Calculated properties

Task: estimate the DFT-r2SCAN result for Li2Ac3OsO9 (P-3m1).
Answer: density of states at the Fermi level with spin-orbit coupling 0.28 per eV per atom

Task: estimate the DFT-r2SCAN result for tetragonal Ga$_2$Pd$_3$Mn (P4/mmm, tetragonal).
Answer: largest on-site spin moment (sphere-integrated) 4.22 Bohr magnetons

Q: What does DFT-r2SCAN give for monoclinic Pt$_5$PdB$_3$ (C2/m, monoclinic)?
A: The mean ε2 over 800–2500 nm (interband only, no Drude term) is 12.

Q: What does DFT-r2SCAN give for monoclinic Au$_2$MgF$_{12}$ (C2/c, monoclinic)?
A: The elastic stiffness C46 is 1.1 GPa.